{"formula": "Co2MnGe", "sg": "P4/mmm", "xc": "r2SCAN", "number of 4p electrons per germanium atom in filled states": 3.1, "occupied Ge 4p band center relative to the Fermi level [eV]": -4.70}